Compound, Symmetry, Case, Method, Result, experiment
ordered Mg0.5Zn0.5O, "Pmn2_1, orthorhombic", "iron substituting for zinc (Fe_Zn), 1 out of 8", GGA-PBE, cell length a 3.315 Å; cell length b 5.667 Å; length of lattice vector c 5.239 Å; mean distance between the dopant and its 4 nearest neighbours 2.008 Å; change in cell volume per atom 0.194 %, -
trigonal Se, -, "substitutional antimony atom (Sb_Se), doped with 5.56% antimony", PBE+D3(BJ), cell length a 4.065 Å; length of lattice vector c 5.152 Å; mean distance between the dopant and its 2 nearest neighbours 2.665 Å; change in cell volume per atom 0.336 %, -
ordered In0.8Ga0.2Sb, "I-4m2, tetragonal", -, r²SCAN, cell length a 4.586 Å; length of lattice vector c 32.27 Å; ρ_calc 5.567 g/cm^3; mean NN distance 2.792 Å; closest atom–atom distance 2.712 Å, -
HfSiC2, "R3m, rhombohedral", "niobium substituting for hafnium (Nb_Hf), ε_biaxial = +2.25%, strain plane (0001) in the ordered-cell basis, doping level 1/7", GGA-PBE, cell length a 3.384 Å; length of lattice vector c 16.53 Å; mean distance between the dopant and its 4 nearest neighbours 2.065 Å; change in cell volume per atom -0.350 %, -
TiSnO4, "Cmmm, orthorhombic", "vanadium substituting for titanium, 1 out of 4", GGA-PBEsol, cell length a 6.599 Å; cell length b 6.625 Å; length of lattice vector c 3.076 Å; mean distance between the dopant and its 6 nearest neighbours 1.944 Å; change in cell volume per atom -0.709 %, -
SnSTe, "P3m1, trigonal", -, PBE+D3(BJ), cell length a 3.861 Å; length of lattice vector c 12.24 Å, -
CdSnO3, "R32, rhombohedral", "gallium substituting for cadmium (Ga_Cd), 1 out of 6", GGA-PBEsol, cell length a 5.529 Å; length of lattice vector c 14.45 Å; mean distance between the dopant and its 6 nearest neighbours 2.095 Å; change in cell volume per atom -1.598 %, -
ordered GaSe0.5S0.5, "R3m, rhombohedral", -, PBE+D3(BJ), cell length a 3.694 Å; length of lattice vector c 23.40 Å, -
cubic perovskite BaZrO3, -, "antimony substituting for zirconium (Sb_Zr), 1 out of 7", GGA-PBE, cell length a 4.241 Å; mean distance between the dopant and its 6 nearest neighbours 2.160 Å; change in cell volume per atom 0.715 %, -
PbSb2O6, P-31m, -, GGA-PBE, cell length a 5.382 Å; length of lattice vector c 5.471 Å, "a = 5.3, c = 5.37 Å (PbSb2O6 type)"
Hf3TiN4, Pm-3m, "Nb substituting for Ti, 1 in 4", GGA-PBEsol, cell length a 4.442 Å; mean distance between the dopant and its 6 nearest neighbours 2.277 Å; change in cell volume per atom 0.440 %, -
Cs4CdAsP, R3m, "Li substituting for Cd, 1 in 4", GGA-PBEsol, cell length a 6.140 Å; length of lattice vector c 28.46 Å; mean distance between the dopant and its 2 nearest neighbours 2.397 Å; change in cell volume per atom -0.914 %, -
ordered W0.5Mo0.5Se1.75Te0.25, "P3m1, trigonal", -, PBE+D3(BJ), cell length a 3.305 Å; length of lattice vector c 25.77 Å, -
SnC7, "P-43m, cubic", "aluminum substituting for tin (Al_Sn), 1 out of 4", r²SCAN, cell length a 3.971 Å; mean distance between the dopant and its 4 nearest neighbours 1.821 Å; change in cell volume per atom -3.308 %, -
alpha-WSi2, -, "gallium substituting for silicon (Ga_Si), 1 out of 18", GGA-PBE, cell length a 3.230 Å; length of lattice vector c 7.908 Å; mean distance between the dopant and its 10 nearest neighbours 2.660 Å; change in cell volume per atom 0.696 %, -
ordered Sn0.5Ge0.5Se0.25Te0.75, "Pm, monoclinic", -, rev-vdW-DF2, cell length a 4.572 Å; cell length b 4.272 Å; length of lattice vector c 11.92 Å; ρ_calc 6.021 g/cm^3; mean NN distance 2.811 Å; conventional-cell β 90.91 °, -
Si2CGe, P3m1, "N substituting for C, 11.1% N", GGA-PBE, cell length a 3.480 Å; length of lattice vector c 5.924 Å; mean distance between the dopant and its 4 nearest neighbours 2.077 Å; change in cell volume per atom 0.507 %, -
chalcopyrite CuGaTe2, -, "zinc substituting for copper (Zn_Cu), +1.6% biaxial strain in the (001) plane, 1/8 doping", GGA-PBE, cell length a 6.193 Å; length of lattice vector c 12.10 Å; mean distance between the dopant and its 4 nearest neighbours 2.694 Å; change in cell volume per atom 1.282 %, -
CaZn2As2, P-3m1, "Sb substituting for Zn, 1 in 12", r²SCAN, cell length a 4.183 Å; length of lattice vector c 7.137 Å; mean distance between the dopant and its 4 nearest neighbours 2.850 Å; change in cell volume per atom 3.755 %, -
NaLiNb2O6, R3, "Zn substituting for Na, 1 in 4", GGA-PBE, cell length a 5.348 Å; length of lattice vector c 13.94 Å; mean distance between the dopant and its 6 nearest neighbours 2.229 Å; change in cell volume per atom -2.099 %, -
InGaZnO4, "R3m, rhombohedral", "germanium substituting for gallium (Ge_Ga), 1 out of 4", GGA-PBEsol, cell length a 3.332 Å; length of lattice vector c 25.75 Å; mean distance between the dopant and its 5 nearest neighbours 1.880 Å; change in cell volume per atom 1.163 %, -
ordered Sn0.5Ge0.5Se, "Pm, monoclinic", -, GGA-PBE, cell length a 4.302 Å; cell length b 4.114 Å; length of lattice vector c 5.984 Å; ρ_calc 5.480 g/cm^3; mean NN distance 2.719 Å; mean Se–neighbor distance (6 nearest neighbors) 2.995 Å, -
NbWO4, "P2_1/c, monoclinic", -, GGA-PBE, cell length a 5.027 Å; cell length b 5.066 Å; length of lattice vector c 5.056 Å; ρ_calc 8.791 g/cm^3; mean NN distance 2.035 Å; conventional-cell β 91.19 °, -
GeTe, -, sheet, GGA-PBE, cell length a 4.246 Å; cell length b 4.373 Å; mean NN distance 2.732 Å; distance between the outermost atomic planes 3.031 Å; mean Te–neighbor distance (3 nearest neighbors) 2.831 Å, -